First-principles data

1. gaseous ScCl3(C2H4), name: trichloro(ethylene)scandium: PBE0-D3(BJ)//ωB97X-D3(BJ) (remark: not checked against measurements) vertical ionization potential 10.66 eV, adiabatic ionization energy (rearranged cation) 9.98 eV, electron affinity (vertical) 1.22 eV, electron affinity E(optimized neutral) − E(optimized anion) 2.02 eV, vertical detachment energy of the anion 2.81 eV
2. gaseous TeMe(NHMe), name: methyl(methylamido)tellurium: ωB97M-V//ωB97X-D3(BJ) (remark: the ion is at best metastable) Te 5p character of the excess-electron orbital in the relaxed anion 72 %, N 2p character of the excess-electron orbital in the relaxed anion 18 %, excess-electron MO fraction outside the free atoms' occupied AO shells (optimized anion) 5 %, RMS radius of the excess-electron orbital in the relaxed anion 2.1 Å
3. LaF₃ surface with (0001) orientation, ligand transfer F* + SiHCl(CH3)2 → Cl* + SiHF(CH3)2, which hands Cl to a top La atom (originally bonded to 9 F), lateral cell area of 1.33 nm²: r2SCAN+rVV10 Cl-La distance of the newly formed bond in the product 2.96 Å
4. monoclinic HZO [Pc, no. 7], lanthanum atom occupying a hafnium lattice site, polar orthorhombic phase, Hf and Zr in alternate (001) planes, charge +2, spin 3/2, about C1 symmetry, nucleus: Zr with 7 O at 2.03 to 2.28 Å, 7.65 Å from the atom with the most spin: r2SCAN on HSE06 geometries (remark: a lower, rearranged state exists; the defect's images may have set the spin's place; the isotropic part lacks core polarization; in a test radical the isotropic part was over 25% off the all-electron value) axial hyperfine parameter b of ⁹¹Zr (defined by A∥ = a + 2b) -1.91 MHz